Computed values

Formula & Space group & Theory & Alloy formation enthalpy from the P4/mmm parent compounds PtAu and PtAg [meV per atom] \\
\hline
Pt₃Ag₂Au intermetallic & P4/mmm, no. 123 & PET-OMat-S (machine-learned potential) & -21.36 \\